Calculations on a sulfur–oxygen defect pair (S<sub>N</sub>–O<sub>N</sub>) in 2H-AlN (charge +1, spin 1/2, about C1 symmetry) with PBEsol on HSE06 geometries (remark: this charge is never the stable one) yield a total net spin on aluminum atoms of 0.60 electrons, a total net spin on nitrogen atoms of 0.30 electrons, a total net spin on oxygen atoms of 0.09 electrons and a total net spin on sulfur atoms of 0.00 electrons.

With DD-PBE0 on HSE06 geometries, we obtain for interstitial Mo in α-Al2O3 [R-3c] (charge +2, spin 1, about S6 symmetry) a total net spin on aluminum atoms of 0.03 electrons, a total net spin on molybdenum atoms of 1.55 electrons and a total net spin on oxygen atoms of 0.41 electrons.